Calculated properties

diamond cubic Si (Fd-3m), Bi on Si's site next to interstitial Si, net spin 1 μB at charge +2 and 0 μB at charge +1, in a metastable form at charge +1 by r²SCAN (remark: one charge is never the lowest (negative U); it has rearranged away from the named sites; the pair isn't bound at some charges; such values missed their lab check) → ΔE_rel at q = +2, initial geometry q = +1 0.26 eV, SHR in charge state +2, from the geometry of charge state +1 15, energy of the effective phonon mode at charge +2, 1D configuration coordinate for the +2/+1 transition 17 meV, ΔE_rel at q = +1, initial geometry q = +2 0.17 eV, SHR in charge state +1, from the geometry of charge state +2 12, energy of the effective phonon mode at charge +1, 1D configuration coordinate for the +2/+1 transition 14 meV
beta-silicon nitride (P63/m), Si_N-H_i associate, N site with 3 Si ligands, mean bond length 1.74 Å, net spin moment 0 μB when the charge is +2 and 1 μB when it is +1, metastable geometry at charge +2 by HISS (remark: one charge is never the lowest (negative U); the pair isn't bound at some charges; such values missed their lab check) → ΔE_rel at q = +2, initial geometry q = +1 1.56 eV, SHR in charge state +2, from the geometry of charge state +1 32, energy of the effective phonon mode at charge +2, 1D configuration coordinate for the +2/+1 transition 44 meV, ΔE_rel at q = +1, initial geometry q = +2 1.87 eV, SHR in charge state +1, from the geometry of charge state +2 43, energy of the effective phonon mode at charge +1, 1D configuration coordinate for the +2/+1 transition 41 meV